{"formula": "WO2Cl2 + GeH3 → WO2Cl + GeH3Cl (abstraction, gas phase)", "xc": "PW6B95-D3(BJ)//ωB97X-D3(BJ)", "remark": "the same calculation in ωB97M-V missed its lab check on activation energies; the saddle lies below the separated products; strong spin-orbit coupling is left out", "ΔH‡(298 K) relative to separated reactants on the doublet surface [kJ/mol]": 5.5}
{"formula": "W", "sg": "Pm-3n, #223", "case": "K in solid solution", "xc": "optB86b-vdW on r2SCAN geometries", "remark": "the same calculation in r2SCAN missed its lab check on differences between solutes", "Q_vac (equilibrium, from the most stable site) [eV]": 5.20}